HCHO on Mo(110) with 2.9 preadsorbed (CH₃)₃CN per nm², cell cross-section 1.75 nm^2 by r2SCAN+rVV10//rev-vdW-DF2 (remark: the same calculation in rev-vdW-DF2 missed its lab check on clean surfaces; the clean surface's cell may differ in width) -> adsorption energy difference from the bare surface (positive if weaker) 0.28 eV
OH-terminated α-cristobalite SiO₂(101) with 4.9 single Si-OH groups per nm², band of the bend of OH bonded to B (mixed with the B-O stretch of OH bonded to B; the 2nd highest in wavenumber of 3 such; one mode per cell) at the reacting site before the step B-O-H* + Hf(NMe2)4 → B-O-Hf(NMe2)3* + HNMe2 (earlier: BCl3 binds at O-H and loses Cl as HCl, then H2O replaces the grafted group's Cl with OH, releasing HCl (twice)), supercell cross-section 1.6 nm² by r2SCAN+rVV10 -> contribution of the assigned motion to the band 64 %
CH₃CHCH₂N(CH₃)CH₃* dissociating to CH₃CHCHN(CH₃)CH₃* + H* on Al/Cu-terminated θ-CuAl₂(101) by RPBE//rev-vdW-DF2 (remark: not checked against measurements) -> reaction energy E_rxn, non-interacting separate adsorbates 0.21 eV
bare tetragonal SrTiO3(001), TiO2-ended, ordered monolayer of the phosphonic acid C4H11O3P (R-PO(OH)2 → RPO3H* + H*, R = butyl, H* on a surface anion) by BEEF-vdW on rev-vdW-DF2 geometries (remark: this kind of calculation missed its lab check; at one density or more, a proton has passed between the heads, so the equation gives their average form) -> packing density with the lowest energy per molecule among 2.2, 3.3 and 4.95 2.20 molecules/nm²
Mn at the coincidence interface of Cu(111) with two sheets of 2H-MoS2, A = 1.04 nm² per solute, coincidence lattice of 19:12 surface meshes, azimuthal rotation 6.6°, MoS₂ strained by -0.2% and -0.2% by r2SCAN+rVV10 (remark: the same calculation in r2SCAN missed its lab check; an idealized interface, with no sites tried inside the MoS2; includes a transfer of charge that parted faces wouldn't have) -> solute-induced change in the work of separation per solute atom in the Rice-Wang model, solute on the MoS₂ side after fracture (negative = embrittling) 2.33 eV, segregation-induced change in W_sep per unit area (solute staying on the MoS₂ fracture surface) 0.36 J/m²
ZnInGaO₄ (IGZO) (R3m), silicon on the oxygen site, ordered supercell, O site with 1 Zn + 3 In neighbours, charge state +4, Si relaxed off-site (interstitial–vacancy-like) by DFT-PBEsol (remark: its small supercell probably lowers the symmetry; rough, as an atom is too loosely held to be harmonic) -> Si–O bond-stretching force constant (closest O atom among the neighbours of Si and of its original site) 22.7 eV/Å², spring constant for stretching between silicon and each of the 2nd through 3rd closest oxygen atoms adjacent to it or to its initial position 20.9 eV/Å², radial force constant for the 4th shortest Si–O contact (counting O atoms neighbouring Si or its unrelaxed site) 15.9 eV/Å², Si–In bond-stretching force constant (closest In atom among the neighbours of Si and of its original site) 4.1 eV/Å², spring constant for stretching between silicon and the 2nd closest indium atom adjacent to it or to its initial position 2.3 eV/Å², Si–In bond-stretching force constant (3rd closest In atom among the neighbours of Si and of its original site) 2.2 eV/Å²
regular O atom (as a self-trapping site) near the interface of amorphous HfO2 on amorphous In3GaZn2O8, layer: amorphous In₃GaZn₂O₈, distance from interface 1: 1.3 Å, bonded atoms: 1 Hf + 2 In by DFT-HSE06 (remark: one site in one model; one charge is only metastable; the glass itself may hold the carrier; this method missed its lab check) -> charge transition level above the a-In₃GaZn₂O₈ VBM for +1 → 0, at the fixed geometry of the initial charge state 1.38 eV, reorganization energy in the final charge state, q = +1 → 0 1.45 eV, ΔQ (+1/0) 4.4 amu^½ Å
amorphous In-Ga-Zn oxide (In:Ga:Zn = 1:3:6), Zn atom (bonded to 3 O; 3.03 Å from the defect) at an O vacancy holding two H (charge +2; as one H on metal and a hydroxyl; the missing O was bonded to 2 Ga and 1 Zn; nearest metals Ga at 1.8 Å, Ga at 1.9 Å, Zn at 2.6 Å, Zn at 3.2 Å and Ga at 3.4 Å) by DFT-r2SCAN (remark: such values missed their lab check; a learned potential made the glass) -> ⁶⁷Zn quadrupolar coupling constant C_Q 53.0 MHz, ηQ 0.33
solid CdF₂ (Fm-3m), etch reaction CdF2(s) + 2 NH3(g) → CdF2(NH3)2(g) by rev-vdW-DF2//r2SCAN+rVV10 (remark: only r2SCAN+rVV10 has a lab check's verdict) -> total reaction energy per atom removed 1.16 eV
the gas-phase silylation BBr3 + SiHCl3 → BBr2SiCl3 + HBr by PBE0-D3(BJ)//ωB97X-D3(BJ) (remark: not checked against measurements) -> ΔHr(T = 298 K) 67.5 kJ/mol
amorphous In-Ga-Zn oxide (In:Ga:Zn = 1:4:1), Ga atom (with a share of the trapped electrons; neighbours O at 1.90, 1.91 and 1.93 Å; nearest metal In at 2.68 Å; 3.85 Å from the defect) at interstitial H (charge -1; as a hydroxyl; nearest metals Ga at 2.5 Å, In at 2.7 Å, In at 2.8 Å, In at 3.2 Å and Ga at 3.2 Å) by DFT-r2SCAN (remark: a learned potential made the glass; metals trap two of the electrons, and in HSE06 such forms are almost never as stable as charge +1) -> change in s-orbital occupation in the atomic sphere relative to the same atom in the defect-free structure 0.14
gas-phase dissociative ionization e⁻ + Hf(NH2)2(NMe2)2 → Hf(NH2)2(NMe2) + NMe2⁺ (rearranged) + 2 e⁻ by r2SCAN-D4//ωB97X-D3(BJ) (remark: not checked against measurements) -> thermochemical threshold at 0 K 9.78 eV
ZrO₂ in the centrosymmetric, antipolar orthorhombic Pbca structure, lattice-matched to the polar phase's (011) plane under +2% biaxial strain, in its own preferred orientation by energy by r2SCAN+rVV10 (remark: not checked against measurements) -> ΔE relative to the polar Pca2_1 film -1.5 meV per formula unit
five-coordinate site of ScF₃(100), ligand transfer F* + AlCl(CH3)2 → Cl* + AlF(CH3)2, which hands Cl to a top Sc atom (originally bonded to 5 F; already with 2 Cl in place of as many F), 1.62 nm^2 surface supercell by rev-vdW-DF2//r2SCAN+rVV10 (remark: r2SCAN+rVV10 missed its lab check on barriers; a lower path may exist; other bonds change too; the barrier may be largely the molecule's release from another site) -> energy barrier from the adsorbed state 1.52 eV, transition-state energy relative to the separated reactants -0.45 eV, reverse reaction barrier with the products still adsorbed 0.79 eV, effective barrier including desorption, defined as the largest rise from any state to a later state 1.73 eV
2H-MoTe₂ (space group P63/mmc) with Sb replacing 2.08% of the Te atoms (5.4×10²⁰ cm⁻³), bulk, neutral dopants in a periodic supercell, pristine r2SCAN+rVV10 lattice constants, 3m site symmetry by r2SCAN+rVV10 (remark: not checked against measurements) -> mean bond distance between the antimony atom and its first neighbours 2.748 Å, Sb off-center displacement 0.06 Å, mean nearest-neighbour distance at the substitution site in the pristine host 2.722 Å
aqueous-phase Si-N cleavage by HF + H₃PO₄ in Si(NH₂)F₂-NHSiH₃ (SiN cluster model), explicit solvation by 3 extra waters, 1 molar etchant in preassociated form, associative channel by ωB97M-V/C-PCM//B3LYP-D4 (remark: this method missed its lab check; the change with temperature is unreliable; probably overstates the barrier, as another protonated group would leave first; ωB97M-V's Si-N barriers are far below those from measured etch rates) -> log10 of the pseudo-first-order Eyring rate constant per bond in s⁻¹ at 80 °C and 1 mol/L preassociated etchant -0.2, log10 of the pseudo-first-order Eyring rate constant per bond in s⁻¹ at 160 °C and 1 mol/L preassociated etchant 2.4
pristine Pt(111), ordered monolayer of the carboxylic acid C5H10O2 (R-COOH → RCOO* + ½ H2, R = butyl) by rev-vdW-DF2 (remark: not checked against measurements; a small difference, which magnifies errors) -> reaction energy per additional molecule as coverage goes from 3.75 to 4.28 nm⁻² (negative if favourable) -1.2 eV, reaction energy per additional molecule as coverage goes from 4.28 to 5.00 nm⁻² (negative if favourable) 0.2 eV
a-In–Ga–Zn–O with cation ratio In:Ga:Zn = 2:3:1, O atom (of a hydroxyl; neighbours In at 2.15 Å (which has 6 O), In at 2.24 Å (6 O), In at 2.39 Å (5 O); H at 0.981 Å; 0.98 Å from the defect) at interstitial H (charge +1; as a hydroxyl; nearest metals Ga at 2.6 Å, In at 2.6 Å, Ga at 2.7 Å, In at 2.8 Å and In at 3.0 Å), broadening = 1 eV, energy calibrated to expt. ZnO peak by LAK with a full core hole on r2SCAN geometries (remark: such values missed their lab check; a learned potential made the glass) -> onset energy of the oxygen K-edge NEXAFS spectrum at the 0.25 Mb level 533.49 eV, center of mass of the O K-edge XAS spectrum between 528 and 548 eV 539.31 eV, X-ray absorption peak energy Ep (O K edge, 1st of 2 peaks) 538.2 eV, O K-edge absorption peak energy (2nd of 2 peaks) 543.9 eV
C (carbon) (Fd3̄m), substitutional vanadium impurity, charge -1, spin 1, about Td symmetry, nucleus: V with 12 C at 1.82 to 2.57 Å, part of the defect and with the most spin by PBEsol on HSE06 geometries -> N↑ − N↓ in the atom's Voronoi cell 1.528 electrons
the reaction Rh(hfac)* + O* → Rh* + CF3C(O)2CHC(CF3)O* on Rh(100), hfac: hexafluoroacetylacetonate by RPBE//rev-vdW-DF2 (remark: a bond is so stretched that an adsorbate may be little more than its pieces; the saddle is only one stage's, and another may be higher; the barrier may be too low, as DFT didn't follow the whole path; the barrier may be far too high, as the path may not begin at the reactant's lowest pose; DFT didn't follow the whole path) -> transition-state energy relative to the separately adsorbed reactants 1.30 eV
reaction Co(tmeda)Cl2* → CoCl2* + tmeda* on Si-terminated CoSi2(111), tmeda: tetramethylethylenediamine by harmonic transition-state theory on RPBE//rev-vdW-DF2 (remark: a lower minimum than the products' lies just after the saddle) -> log10 of the site-normalized backward rate constant in s⁻¹ at unit coverages, 300 °C 4.7
Mg-substituted polar orthorhombic Hf₀.₅Zr₀.₅O₂ with Mg on 6.25% of cation sites and 3.12% of the O sites vacant to compensate it, in-plane lattice fixed to the polar phase's (111) plane at -2% biaxial strain, most stable orientation of this phase, one Hf₁₅Zr₁₅Mg₂O₆₂ special quasirandom structure by DFT (LDA) (remark: not checked against measurements) -> ΔE relative to the polar Pca2_1 film 0.0 meV per formula unit
ZnO in the NaCl (B1) structure containing 16.7% lithium and 16.7% aluminum on the metal sites, cell and ions relaxed to zero stress, single Zn₃₂Li₈Al₈O₄₈ SQS cell by DFT-r2SCAN (remark: not checked against measurements) -> lattice parameter a 4.192 Å
C₂H₆(ads) → 2 CH₃(ads) on Ir(100) by RPBE//rev-vdW-DF2 (remark: not checked against measurements) -> reaction energy E_rxn, non-interacting separate adsorbates 0.22 eV
Br-substituted 2H-MoTe₂ (P63/mmc, 6.25% of the Te sublattice, 1.6×10²¹ dopants/cm³), bulk, supercell with neutral dopants, fixed undoped r2SCAN+rVV10 lattice, Wyckoff site symmetry m, spin-orbit coupling omitted by HSE06 on r2SCAN+rVV10 geometries (remark: not checked against measurements; another form is close in energy, and other methods may prefer it) -> ΔEV on doping (host-core aligned) -0.096 eV, spectral weight retained by the valence band edge 92 %, proportion of the VBM wavefunction residing on Br 0.5 %, minority-spin VBM minus majority-spin VBM 0.054 eV
pre-reaction adduct of Sc(N(CH₃)₂)3 and N₂H₄ on the gas-phase protolysis path yielding Sc(N(CH₃)₂)2(NH₂NH) + HN(CH₃)₂, spin-zero state by ωB97M-V//ωB97X-D3(BJ) (remark: not checked against measurements) -> H − H(separated reactants) at 298 K -113.3 kJ/mol
aqueous AlCl₂(H₂O)-OAl(OH)₂(H₂O) + HF reaction (Al–O cleavage, Al₂O₃ cluster model), 3 additional explicit H₂O, etchant at 1 mol L⁻¹, path starting with binding of the new group at the metal center by ωB97M-V/SMD//B3LYP-D4 (remark: this method missed its lab check; the metal has fewer neighbors than in many solids, so may react far more easily than its film; the metal may hold too few waters; ωB97M-V's barriers on metals are below measured ones; forms with a further bridge, which can be much lower, were left out) -> maximum Gibbs energy rise from the reactants or any minimum to a later transition state at 25 °C 37.9 kJ/mol, per-bond log10 TST rate (rate in s⁻¹) for 1 M etchant at T = 25 °C 6.2
ZnO (zinc monoxide), vanadium on the zinc site, lowest-energy configuration for each charge state by DFT-r2SCAN (remark: not checked against measurements) -> relaxation volume of the defect with charge +2, electron chemical potential at the VBM 6.9 Å3, relaxation volume in charge state +2 with the Fermi level at the conduction band minimum 10.2 Å3, formation energy shift per percent of tensile biaxial (001) strain, q = +2, at EF = EV -100 meV/%, dE_f/dε for uniaxial stress ∥ [100] (ε > 0 in tension, q = +2, EF = E_VBM, min. over orientations) -29 meV/%, upper limit over orientations of the formation energy vs. tensile strain slope, uniaxial stress along [100], charge +2, Fermi energy at the valence band edge -20 meV/%
Si on C's site near the interface of SiO2 on the polar faces of 4H-SiC (model 3), 0.7 Å into the 4H-SiC from interface 1, the Si face, (0001), of 4H-SiC against SiO2, at a site bonded to 4 Si by TASK (remark: one site in one model; shallow levels aren't counted) -> most stable charge state from the VBM to the CBM of 4H-SiC 0.00 e
wurtzite AlN (P63mc), B on Al's site next to C on N's site, charge 0, spin 1/2, about C1 symmetry, nucleus: B with 1 C at 1.65 Å and 3 N at 1.66 to 1.69 Å, part of the defect, 1.65 Å from the atom with the most spin by PBEsol on HSE06 geometries -> isotropic component of the boron-11 hyperfine interaction -15.6 MHz, dipolar hyperfine coupling T of ¹¹B (A∥ = a_iso + 2T) 1.24 MHz, boron-11 quadrupole coupling constant (QCC) -1.12 MHz, N↑ − N↓ in the atom's Voronoi cell -0.004 electrons
the reaction MoBr4(g) + Si3H8(g) → MoSi2(s) + SiBr4(g) + 4 H2(g) by ωB97M-V with measured sublimation enthalpies and rev-vdW-DF2's formation energy of the solid (remark: this method missed its lab check) -> enthalpy of reaction at 298 K -5.31 eV
clean cubic TaN(100) in a distorted geometry, Mo atom (in Cl4MoO; bonded to O and 4 Cl, and to N and 2 Ta of the surface) of reacted MoOCl4 (split into Cl4Mo (on N and Ta) and O (on Ta)), at a coverage of 0.65/nm² by r2SCAN ΔSCF on r2SCAN+rVV10 geometries (remark: its lab check passed, but had no case like this; the thin slab distorts; the surface is metastable, as it has a lower form; the slab is probably too thin, so it may be 0.4 eV off; its calibration, in a metal, may not carry over; other products may be lower; less sure for a transition metal in a compound) -> Mo 3d5/2 BE (vs. EF, one-point calibration to experiment) 228.43 eV